Simulation summary

lone Ir adatom at a step of Mo(110) whose edge runs along a close-packed row by PBEsol (remark: the same calculation in r2SCAN+rVV10 missed its lab check on metal adatoms) → step-foot adsorption energy, E_ads = E(slab+atom) − E(slab) − E(atom) -8.537 eV
single Rh adatom at a B-type step on Rh(111) with 50% Cu in the edge row, at every other site by RPBE (remark: the same calculation in r2SCAN+rVV10 missed its lab check on metal adatoms; the adatom is metastable, as it's lower once it enters or rearranges the surface; the added element's arrangement is assumed) → step-foot adsorption energy, E_ads = E(slab+atom) − E(slab) − E(atom) -4.349 eV
single Ir adatom at a B-type step on Ir(111) with 50% Mn in the edge row, at every other site by PBEsol (remark: the same calculation in r2SCAN+rVV10 missed its lab check on metal adatoms; the adatom is metastable, as it's lower once it enters or rearranges the surface; the added element's arrangement is assumed) → step-foot adsorption energy, E_ads = E(slab+atom) − E(slab) − E(atom) -7.250 eV
a single Ru adatom at an A step (with a square microfacet) of Ni(111) by r²SCAN+rVV10 (remark: this method missed its lab check on metal adatoms) → step-foot adsorption energy, E_ads = E(slab+atom) − E(slab) − E(atom) -5.691 eV
single Cu adatom at a close-packed step on Cu(100) with Al in every other edge site by r²SCAN+rVV10 (remark: this method missed its lab check on metal adatoms; the added element's arrangement is assumed) → step-foot adsorption energy, E_ads = E(slab+atom) − E(slab) − E(atom) -3.844 eV
a single Ru adatom at a B step (with a triangular microfacet), with Al in every third site of its edge, of Ru(0001) by PBEsol (remark: the same calculation in r2SCAN+rVV10 missed its lab check on metal adatoms; functionals disagree on its spin; the added element's arrangement is assumed) → step-foot adsorption energy, E_ads = E(slab+atom) − E(slab) − E(atom) -6.799 eV
a single Al adatom at an A step (with a square microfacet), with Ge in every second site of its edge, of Al(111) by RPBE (remark: the same calculation in r2SCAN+rVV10 missed its lab check on metal adatoms; the adatom is metastable, as it's lower once it enters or rearranges the surface; the added element's arrangement is assumed) → step-foot adsorption energy, E_ads = E(slab+atom) − E(slab) − E(atom) -2.890 eV
a single Ru adatom at an A step (with a square microfacet) of fcc Co(111) by r²SCAN+rVV10 (remark: this method missed its lab check on metal adatoms) → step-foot adsorption energy, E_ads = E(slab+atom) − E(slab) − E(atom) -5.780 eV
W self-adatom at a close-packed step on W(110) by r²SCAN+rVV10 (remark: this method missed its lab check on metal adatoms; the slab's magnetism may be an artefact) → step-foot adsorption energy, E_ads = E(slab+atom) − E(slab) − E(atom) -7.551 eV
lone Mo adatom at a step of Ta(110) whose edge runs along a close-packed row by RPBE (remark: the same calculation in r2SCAN+rVV10 missed its lab check on metal adatoms) → step-foot adsorption energy, E_ads = E(slab+atom) − E(slab) − E(atom) -5.506 eV